Computed values

Al2Ge2O7 in C2/c was studied in SevenNet-l3i5 (machine-learned potential), where its formation energy equals -2.26 eV atom⁻¹.
Within r2SCAN+rVV10, the (001) surface of Ru5Ir6Co in Immm (17.0 Å film) is found to have a magnetic moment of 0.30 Bohr magnetons per atom.
Al replacing Sn (next to 3 Si and 1 Sn) in ordered Sn0.375Si0.625 in P3m1 (8.33% Al) was studied in DFT (PBEsol), where its density of states within about 0.4 eV of the Fermi energy equals 0.180 states/eV per atom.
SrAs2O6 in P63/mcm was studied in HSE03, where its computed smallest direct gap equals 5.706 eV.
Within MS-PBEl, CsMgBr3 in P63/mmc is found to have a cell volume per atom of 36.8 A^3/atom.
AgAl in Fmm2 was studied in HISS, where its density of states within about 0.4 eV of the Fermi energy equals 0.291 states/eV per atom.
Within hybrid DFT (HSE06), the (11-20) surface of In3PSb2 in P-3m1 (8.0 Å film) is found to have a work function of 4.59 eV.
Within r2SCAN+D3(BJ), Ca replacing Mo in 2H-MoSe2 (25% Ca) is found to have a lattice parameter a of 3.333 Å, a length of lattice vector c of 13.50 Å, a mean distance between the dopant and its 6 nearest neighbours of 2.873 Å and a ΔV/V (per-atom volumes) of 5.691 %.
Within PET-OMAD-S (machine-learned potential), As substituting for Sn in Nb6FeSn2 in P31m (1 in 6) is found to have a ΔE_sub of -1.20 eV.
Within r2SCAN+rVV10+SOC, Ba2MgSn6(10-10) in P-3m1 (18.0 Å film) (remark: doubtful: it includes the strain energy of another functional's geometry) is found to have a surface energy of 0.54 J/m2.
Within N12, Mn3Fe6Co2Ni4 in P-1 (remark: doubtful) is found to have a computed bandgap of 0.00 eV.
Within PET-OMat-S (machine-learned potential), layered perovskite Sr2MoO4 in I4/mmm is found to have a cell volume per atom of 14.9 A^3/atom.
RbTlIn2I2Cl2 in P2/m was studied in PBEsol0+SOC, where its cell volume per atom equals 38.7 A^3/atom.
Cd replacing Au in Rh3AuZn4 in Pmmm (1 in 4) was studied in r2SCAN+rVV10, where its density of states within about 0.4 eV of the Fermi energy equals 0.292 states/eV per atom.
Within DFT (r2SCAN), a neutral Pd vacancy (site 4 of 4) in Ta2Pd9Ga in P4/mmm (24-atom cell) is found to have a density of states within about 0.4 eV of the Fermi energy of 0.588 states/eV per atom.
A (0001) thin film of CaY3 (about 11 Å thick ({0001} on the underlying hexagonal axes), with Sr for the outermost Ca) was studied in DFT (PBEsol), where its mean NN distance equals 3.457 Å, its thickness between the outermost atoms equals 9.396 Å and its nearest-neighbor distance between a substituted site and the rest of the film equals 3.673 Å.